First-principles data

Mo [Im-3m], randomly placed I atoms on Mo sites, 6.0 per 100 lattice sites | DFT (PBEsol) | density of states at the Fermi level: 0.65 states/(eV atom)
amorphous-phase Ti₃₆Al₂₄N₄₀, rapidly cooled from the liquid state | DFT (PBEsol) (remark: a learned potential made the glass) | density of states at the Fermi level: 0.43 states/(eV atom)
NbAs [I4₁md, tetragonal], free-standing 2.95 nm thick (001) film, 20 atomic layers thick, inequivalent surfaces, Nb-terminated top covered by an ordered hydrogen overlayer at 8.3 atoms nm⁻² | PBEsol on rescaled r2SCAN geometries (remark: functionals differ widely on its moments) | density of states at the Fermi level (per atom of the conductor): 0.281 states/(eV atom)
AlRu [Pm-3m, cubic], free-standing 1.83 nm diameter [110] nanowire, 84 atoms per unit cell, composition Al₄₂Ru₄₂ | DFT (r2SCAN) (remark: magnetic here, unlike the bulk, perhaps spuriously; functionals differ widely on its moments) | density of states at the Fermi level: 0.695 states/(eV atom)
NiAl [Pm-3m], randomly placed Nb atoms on Al sites, 2.8 per 100 lattice sites, or 6% of the Al sites, begun with parallel moments | r2SCAN on PBEsol geometries (remark: this functional tends to overestimate metals' moments) | density of states at the Fermi level: 0.40 states/(eV atom)
TaC [Fm-3m], free-standing 1.74 nm thick (110) film, 11 atomic layers | DFT (r2SCAN) | density of states at the Fermi level: 0.335 states/(eV atom)
CoSi₂ [Fm-3m, cubic], randomly placed Pt atoms on Co sites, defect-to-lattice-site ratio 2.9:100, corresponding to 9% of the cobalt positions | DFT (PBEsol) | density of states at the Fermi level: 0.30 states/(eV atom)
ScAl₃ [Pm-3m, cubic], randomly placed Ta atoms on Sc sites, defect-to-lattice-site ratio 2.9:100, corresponding to 12% of the scandium positions | DFT (PBEsol) | density of states at the Fermi level: 0.34 states/(eV atom)
amorphous-phase Mo₃₆Si₅₄O₁₀, rapidly cooled from the liquid state | DFT (PBEsol) (remark: its elements have begun to separate, so it may depend on the cell's size; a learned potential made the glass) | density of states at the Fermi level: 0.44 states/(eV atom)
Ta2Si [I4/mcm], free-standing 0.78 nm thick (101) film, 12 atomic layers, both faces Ta-terminated and cut 0.34 Å above the next Si layer | DFT (r2SCAN) | density of states at the Fermi level: 0.753 states/(eV atom)
amorphous-phase Ru₃₆Ta₅₄N₁₀, rapidly cooled from the liquid state | DFT (PBEsol) (remark: a learned potential made the glass) | density of states at the Fermi level: 0.70 states/(eV atom)
amorphous Co35Ta65, melt-quenched, begun with parallel moments | LDA on PBEsol geometries (remark: a learned potential made the glass) | density of states at the Fermi level: 0.97 states/(eV atom)